Calculated properties

Calculations on Ga on Hf's site next to Y on Hf's site in HfZrO4 (space group Pc) (polar orthorhombic phase, Hf and Zr in alternate (001) planes, charge -1, spin 1/2, about C1 symmetry, nucleus: Hf with 7 O at 2.05 to 2.24 Å, 3.64 Å from the atom with the most spin) with hybrid DFT (HSE06) (remark: a lower, rearranged state exists; the isotropic part lacks core polarization) yield a ¹⁷⁷Hf A-tensor eigenvalue of smallest magnitude of -8.02 MHz, an intermediate-magnitude principal value of the ¹⁷⁷Hf hyperfine tensor of -8.83 MHz and a ¹⁷⁷Hf HFC principal value Aii (greatest in magnitude) of -9.02 MHz.
Calculations on Sr on Hf's site next to Y on Hf's site in HfO2 (space group Pca21) (charge 0, spin 1/2, about C1 symmetry, nucleus: Hf with 7 O at 2.06 to 2.20 Å, 2.12 Å from the atom with the most spin) with hybrid DFT (HSE06) (remark: a lower, rearranged state exists; the electron may be partly the host's own; the isotropic part lacks core polarization) yield a ¹⁷⁷Hf A-tensor eigenvalue of smallest magnitude of -20.3 MHz, an intermediate-magnitude principal value of the ¹⁷⁷Hf hyperfine tensor of -21.6 MHz and a ¹⁷⁷Hf HFC principal value Aii (greatest in magnitude) of -22.6 MHz.
Calculations on a Sb_Hf center in zircon-type HfSiO4 (charge 0, spin 1/2, about D2d symmetry, nucleus: Hf with 8 O at 2.11 to 2.26 Å, 6.59 Å from the atom with the most spin, mean of 4 alike) with hybrid DFT (HSE06) (remark: this charge is never the stable one; the isotropic part lacks core polarization) yield a ¹⁷⁷Hf A-tensor eigenvalue of smallest magnitude of 2.86 MHz, an intermediate-magnitude principal value of the ¹⁷⁷Hf hyperfine tensor of 2.89 MHz and a ¹⁷⁷Hf HFC principal value Aii (greatest in magnitude) of 3.54 MHz.